Task: estimate the HSE06-D3(BJ)//r2SCAN+rVV10 result for the reaction Li* + F* + Zn(C2H5)2(g) → Li vacancy + Li(C2H5)(g) + ZnF(C2H5)(g) at a top Li atom (originally bonded to 5 F) on LiF(100) surface (1.18 nm^2 surface supercell) (remark: r2SCAN+rVV10 missed its lab check on which materials etch).
Answer: ΔE_overall per atom removed 5.76 eV

Q: What does RPBE//r2SCAN+rVV10 give for the reaction Al* + 3 F* + 2 H(Me2amd)(g) → Al vacancy + AlF(Me2amd)2(g) + 2 HF(g) (Me2amd = N,N'-dimethylacetamidinate) at a top Al atom (originally bonded to 5 F) on AlF3 in the amorphous phase (1.39 nm^2 surface supercell) (remark: r2SCAN+rVV10 missed its lab check on which materials etch; one site of one small amorphous model)?
A: The ΔE_overall per atom removed is 2.96 eV.

Q: What does HSE06-D3(BJ)//r2SCAN+rVV10 give for an inhibitor layer of methanesulfonic acid (bound by MeSO3H + OH* → CH3SO3* + H2O) on amorphous Al2O3 with 7.2 OH per nm² (1.11 nm² cell) (remark: r2SCAN+rVV10 missed its lab check on layers' densities and losses; one patch of a glass that a learned potential made; the slab has a lower form)?
A: The maximum coverage before sites run out or added molecules gain over 1.0 eV less than the first is 3.6 molecules per nm².

Q: What does r2SCAN+rVV10 with PBEsol's Born charges and ε∞ give for rutile-structured TiO2 with 2 scandium substituted for titanium and 1 missing oxygen atom per 8 formula units (most stable configuration found, pseudomorphic (110) film on MoO2, Cm symmetry, parent rutile axes a ≤ b, monodomain, 0 K, fixed strain) (remark: this method missed its lab check; for one orientation of the dopants; r2SCAN+rVV10 missed a lab check of how strain shifts anatase's soft mode; undoped rutile TiO2 comes out much too soft)?
A: The out-of-plane induced polarization at 1 MV/cm (softer sense) is 0.83 μC cm⁻² and the volumetric energy storage density (ESD) at 1 MV/cm across the film thickness in the softer bias polarity is 0.42 J/cm³.

Task: estimate the ωB97M-V//ωB97X-D3(BJ) result for the gas-phase dissociative electron attachment e⁻ + SiMe(OEt) → SiMe + OEt⁻ (remark: not checked against measurements).
Answer: 0 K thermochemical threshold energy 3.17 eV

Q: What does PBEsol + Boltzmann transport with a constant relaxation time give for SrAu2 (Imma, #74) (structure optimized with r2SCAN, axes chosen so that c > b > a) (remark: the same calculation in r2SCAN missed its lab check on Hall coefficients for a constant mean free path)?
A: The ordinary RH at 295 K (H ∥ a, low-field limit, negative if electron-like) is -3.69 ×10⁻¹⁰ m³/C, the ordinary low-field Hall coefficient RH for B ∥ b at 295 K (negative for electrons) is -1.14 ×10⁻¹⁰ m³/C, the RH (ordinary, B → 0, B ∥ c, T = 295 K, negative if electron-like) is -2.65 ×10⁻¹⁰ m³/C and the direction-averaged ordinary low-field Hall coefficient RH at 295 K (negative for electrons) is -2.50 ×10⁻¹⁰ m³/C.

Q: What does ωB97M-V//ωB97X-D3(BJ) give for gaseous AlF(NH2)2 (name: diamidofluoroaluminium) (remark: not checked against measurements; the ion is at best metastable)?
A: The adiabatic electron affinity EA_ad is -0.28 eV and the vertical detachment energy of the anion is 0.60 eV.

Task: estimate the LDA on r2SCAN+rVV10 geometries result for a polar o-phase (Pca21) Hf0.5Zr0.5O2 (101) film with 8 layers of metal ions and vacuum on both sides (polar c axis, layer-by-layer Hf/Zr ordering, 3 adsorbed H2O per face per 37 Å² surface unit cell) (remark: not checked against measurements).
Answer: energy of the parent bulk crystal relative to the bulk monoclinic (P21/c) phase 43.3 meV per cation

Q: What does r2SCAN+rVV10 give for the reaction [C4H10O3Si]H* + RuO4 → [C4H10O3Si]ORuO2(OH)* at a full inhibitor layer of butyltrihydroxysilane (bound by Si(nBu)(OH)3 + NH2* → SiC4H11O3* + NH3; 3.4 per nm²), less one molecule per cell, on amorphous Si3N4 film surface with NH2 and NH site densities of 4.3 and 4.3 nm⁻², respectively (simulation cell cross-section 1.16 nm²) (remark: one patch of a glass that a learned potential made; the reference layer relaxed to a lower form; the slab has a lower form)?
A: The reacting H-O distance at the transition state is 1.16 angstrom, the reacting C-O distance at the transition state is 2.66 angstrom and the reacting C-H distance at the transition state is 1.41 angstrom.

Task: estimate the r2SCAN+rVV10 result for anatase TiO2 with 2 Al for Ti and 1 O vacancy in 8 formula units (lowest arrangement found, (101) film at -2% biaxial strain, space group P-1) (remark: not checked against measurements; the anatase cell is partly reconstructed; functionals give different space groups; for one orientation of the dopants).
Answer: energy of the strained cell relative to the stress-free cell 12.6 meV per formula unit and ⟨σ∥⟩ (tension positive) 0.6 GPa

Task: estimate the DFT (LDA) result for wurtzite GaN with B on 16.7% of the cation sites ((0001) film at +2% biaxial strain, one quasi-random Ga40B8N48 cell) (remark: not checked against measurements).
Answer: stiffened longitudinal acoustic velocity along c 8.46 km s⁻¹

Q: What does r2SCAN+rVV10 give for atomic N adsorbed on Ge(100)-(2×1), with one OH and one H on each dimer, and every OH on the same side of the row (coverage 0.78 per nm²) (remark: not checked against measurements; the gap nearly closes, so it's sensitive to the cell and method; at best metastable, as a reacted form is lower in r2SCAN+rVV10; a bond of the surface opens)?
A: The adsorption energy (negative if bound) is -3.48 eV and the adsorption energy E_ads, with ½ E(N2) as the adsorbate reference is 1.31 eV.

Task: estimate the r2SCAN+rVV10 result for polar orthorhombic Pca2₁ ZrO2 with Al on an Zr site paired with a vacant O site at the 180° domain wall on (100) (DW with no tetragonal-mode reversal or polar-layer shift, charge state +1, complex at (0, 0, 0) and (0.25, -0.25, 0.25) of the nonpolar parent, 3-coordinate O site, 51 Å² of DW per complex).
Answer: shortest bond length of Al at its most favourable position at the domain wall 1.81 angstrom, Al Bader charge at the energetically favoured wall site 2.59 e, shortest aluminum bond in the energetically preferred domain 1.81 angstrom and Al Bader charge in the more stable domain 2.59 e

Q: What does ωB97X-D3(BJ) give for the transition state of the gas-phase oxidative addition Ir(acac)(cod) + NH3 → IrH(acac)(NH2)(cod) (singlet path; acac: acetylacetonate, cod: 1,5-cyclooctadiene)?
A: The breaking N–H bond length is 1.50 angstrom, the Mayer bond order (MBO) of the N–H bond being broken is 0.37, the r(Ir–N) for the bond being formed is 2.08 angstrom, the Ir–N Mayer bond order (forming bond) is 0.63, the r(Ir–H) for the bond being formed is 1.62 angstrom and the Ir–H Mayer bond order (forming bond) is 0.59.

Task: estimate the rev-vdW-DF2//r2SCAN+rVV10 result for the reaction Ca(hfac)2* → Ca vacancy + Ca(hfac)2(g) at a top Ca atom (originally bonded to 7 F) on CaF2(111) surface (1.52 nm^2 surface supercell) (remark: not checked against measurements).
Answer: energy cost of releasing the etch product from the surface into the gas phase 4.13 eV

Q: What does ωB97M-V/SMD//B3LYP-D4 with no outer waters and a literature proton hydration energy give for the ionization of the monoanion [Si(H2SiO4)(OH)3]⁻ to the dianion [SiO(H2SiO4)(OH)2]²⁻ and H⁺ in aqueous media (ligand, in any protonation state: silicate) (remark: this method missed its lab check; the method's mean absolute error on like measurements is 4.1 log units)?
A: The pKa value at 25 °C is 14.9 and the ΔrG⦵(25 °C) is 85.0 kJ/mol.

Q: What does DFT-PBEsol give for rutile-structured TiO2 with 2 lutetium substituted for titanium and 1 missing oxygen atom per 8 formula units (lowest-energy config. found, zero-stress cell, s.g. Imm2, ideal-rutile axes a ≤ b, monodomain, const. strain, 0 K) (remark: the same calculation in r2SCAN+rVV10 missed its lab check; undoped rutile TiO2 comes out much too soft)?
A: The c-axis large-signal dielectric constant κ for a ±1 MV/cm field swing is 39.5, the Pc(Ec = 1 MV/cm) − Pc(0) for a field along c is 3.41 μC cm⁻² and the stored energy density at 1 MV/cm along the c axis is 1.69 J/cm³.

Q: What does scalar-relativistic r2SCAN give for an isolated pair of neutral O and Cr atoms (lowest electronic state found)?
A: The HOMO eigenvalue at an interatomic distance of 0.4 Å is -4.11 eV, the HOMO eigenvalue at an interatomic distance of 0.45 Å is -4.07 eV, the HOMO eigenvalue at an interatomic distance of 0.5 Å is -3.09 eV, the HOMO eigenvalue at an interatomic distance of 0.6 Å is -3.12 eV, the HOMO eigenvalue at an interatomic distance of 0.7 Å is -3.05 eV and the HOMO eigenvalue at an interatomic distance of 0.8 Å is -3.10 eV.

Q: What does DFT-r2SCAN give for amorphous InGaZnO with metal composition In:Ga:Zn = 3:1:2 in atomic ratio (remark: a learned potential made the glass; not checked against measurements)?
A: The mean electron effective mass, me* is 0.213 mₑ.

Q: What does DFT-PBEsol give for a (001)-oriented TiO2/SiO2 superlattice in the rutile structure (1 and 3 cation planes in turn, stress-free, space group Cmmm, the ideal rutile cell's axes a ≤ b, single domain at 0 K and fixed strain) (remark: the same calculation in r2SCAN+rVV10 missed its lab check; undoped rutile TiO2 comes out much too soft)?
A: The effective dielectric permittivity across the layers for a field swing of ±1 MV/cm is 16.6, the electric-field-induced polarisation along the stacking direction at 1 MV/cm is 1.38 μC cm⁻² and the energy storage density at 1 MV/cm perpendicular to the layers is 0.69 J/cm³.

Q: What does DFT-r2SCAN give for an O atom (bonded to 1 In and 3 Zn; 3.00 Å from the defect) at an O vacancy holding two H (charge 0; as two H on metals; the missing O was bonded to 1 Ga and 3 Zn; nearest metals Zn at 1.7 Å, Zn at 1.9 Å, Zn at 2.5 Å, Ga at 3.1 Å and In at 3.4 Å) in non-crystalline InGaZnO4 (remark: such values missed their lab check; a learned potential made the glass)?
A: The ¹⁷O quadrupole coupling constant (C_Q) is -2.06 MHz and the EFG asymmetry parameter η is 0.43.

Q: What does ωB97M-V/SMD//B3LYP-D4 give for the second transition state in the aqueous cleavage of the Si-O bond of Si(OH)3-OTi(OH)3 (a cluster model of a silicate of Ti) by F⁻ (3 further explicit waters, etchant at 1 mol/L, associative path; at this point: Si-O breaks)?
A: The Wiberg bond index (WBI) for the Si-O bond to the departing group is 0.24, the partial charge on the central Si from IAO population analysis is 1.93 e and the net atomic charge of the leaving O from IAO population analysis is -0.76 e.

Task: estimate the DFT-r2SCAN result for O-site F in amorphous In-Zn mixed oxide ([In]:[Zn] = 2:1) (charge -1, as a fluoride ion, with two electrons trapped near it, with F bonded to Zn at 1.98 Å, Zn at 2.16 Å, Zn at 2.47 Å) (remark: a learned potential made the glass; the ion has left its site, so it's more like an interstitial near a neutral vacancy; in a larger cell the conduction band may take its electrons).
Answer: highest defect-mode frequency in the harmonic, fixed-host approximation 381 cm-1 and Bader charge of that F -0.82 e

Task: estimate the transition-state theory on r2SCAN+rVV10 result for the reaction MoCp2H2 → C10H11Mo* + H* (by C-H scission; MoCp2H2 = bis(cyclopentadienyl)dihydridomolybdenum) at a full inhibitor layer of bis(dimethylamino)dimethylsilane (bound by SiMe2(NMe2)2 → SiC6H17N2* + ½ H2; 2.0 per nm²) on Mo(110) (clean surface) (10 Pa gas pressure, 1.54 nm² cell) (remark: not checked against measurements; from a constrained structure, not a true saddle; the inhibitors move aside, over an unknown barrier; the top may be a constrained point on the way into the layer; with estimated vibrations).
Answer: Ea(from adsorbed state, 250 °C) in the Arrhenius rate law 1.30 eV, log10 of the pre-exponential factor for the reaction from the adsorbed state in s⁻¹ at 250 °C 12.2, log10 k_fwd (k_fwd in s⁻¹, adsorbed reactant) at 250 °C -0.3, base-10 logarithm of the reverse rate coefficient in s⁻¹ at 250 °C -5.3 and log10 of the reactive sticking coefficient at 250 °C -11.5

Task: estimate the rev-vdW-DF2 on r2SCAN+rVV10 geometries result for Ta adatom on free-standing 1T-phase PtSe2 monolayer with a single Pt monovacancy (remark: not checked against measurements; may not be converged; the atom pulls one of the sheet's from its place; from below, a trap on the path costs more to leave).
Answer: permeation barrier through the sheet from the upper side, relative to the adsorption site where the atom lands 3.50 eV and permeation barrier through the sheet from the lower side, relative to the adsorption site where the atom lands 0.96 eV

Q: What does r2SCAN+rVV10 give for the band of the umbrella of CH3 bonded to Si (2 modes per cell) at the reacting site after the step O-H* + SiMe3Cl → O-SiMe2Cl* + CH4 on amorphous SiO2 with a surface OH density of 4.1 nm⁻² (supercell cross-section 1.5 nm²) (remark: not checked against measurements; one small patch, and a learned potential made the glass; the product may have lower forms)?
A: The per-cell infrared absorption intensity for light polarized normal to the surface is 24 km/mol.

Q: What does DFT-r2SCAN give for an In atom (bonded to 5 O; to 6 O without the defect; 3.17 Å from the defect) at an O vacancy holding one H (charge +1; as H on metal; the missing O was bonded to 3 In and 1 Zn; nearest metals Zn at 2.1 Å, In at 2.1 Å, In at 2.6 Å, In at 3.1 Å and In at 3.2 Å) in amorphous In-Zn mixed oxide with a molar In-to-Zn ratio of 1:2 (remark: not checked against measurements; a learned potential made the glass; without the cell's charged background, about 0.2 eV higher per unit of positive charge; with the core hole its sign may differ)?
A: The In 1s binding energy shift in the initial-state approximation, relative to the In mean in the pristine film is -0.03 eV and the initial-state contribution to the In 1s binding energy shift, referenced to the same atom with no defect present is -0.06 eV.

Task: estimate the PBEsol + dilute-defect thermodynamics result for interstitial Al in Mo3Al (Pm-3n, #223) (near-⟨011⟩ Al-Mo split interstitial on the Mo site) (remark: not checked against measurements).
Answer: effective defect formation energy E_f,eff from the local Arrhenius slope of concentration at 300 °C, stoichiometric compound 7.08 eV, effective defect formation energy E_f,eff from the local Arrhenius slope of concentration at 300 °C, off-stoichiometric with 0.2 at.% excess Al 6.07 eV and effective defect formation energy E_f,eff from the local Arrhenius slope of concentration at 300 °C, off-stoichiometric with 0.2 at.% excess Mo 8.10 eV

Task: estimate the DD-PBE0 on HSE06 geometries result for Co on Zn's site in wurtzite ZnO (P63mc) (charge 0, spin 3/2, about C3v symmetry, nucleus: Co with 4 O at 1.97 to 1.99 Å, part of the defect and with the most spin) (remark: not checked against measurements).
Answer: ⁵⁹Co NQCC -4.58 MHz

Task: estimate the DFT-r2SCAN result for polar orthorhombic (Pca21) HfO2 with Ce on 6.25% of the cation sites (ε = -3% (biaxial), (111) film, Hf30Ce2O64 SQS supercell, uniform P reversal, spacer and polar layers trading places) (remark: not checked against measurements).
Answer: energy barrier for polarization reversal 24.8 meV per formula unit, energy of the polarization-reversed state with respect to the starting state, for a fixed dopant arrangement 0.0 meV per formula unit and ferroelectric polarization Ps along c, half of the total reversal 2P_s 53.5 μC cm⁻²

Q: What does ωB97M-V/SMD//B3LYP-D4 give for the third transition state in the aqueous cleavage of the Si-O bond of Si(OH)F2-OSiH3 (a cluster model of SiO2) by water (helped by H3PO4) (3 further explicit waters, etchant at 1 mol/L, associative path; at this point: H transfer)?
A: The Wiberg bond index (WBI) for the Si-O bond to the departing group is 0.47, the partial charge on the central Si from IAO population analysis is 1.97 e and the net atomic charge of the leaving O from IAO population analysis is -0.92 e.

Q: What does HSE06 (partly with r2SCAN force constants) + T-matrix and Boltzmann transport give for Al-site Fe in zinc-blende aluminium arsenide (charge state -1, 4 unpaired electrons, free-carrier scattering neglected, defect concentration 1 × 10²⁰ cm⁻³) (remark: the same calculation in r2SCAN missed its lab check on dopants that give free carriers; the defect's scattering is probably a little low; leaves out scattering by the defect's spin or reorientation)?
A: The kL (T = 300 K, boundary scattering length 20 nm) is 7.43 W/m·K, the kL (T = 300 K, boundary scattering length 100 nm) is 16.3 W/m·K and the kL (T = 300 K, boundary scattering length 1000 nm) is 31.3 W/m·K.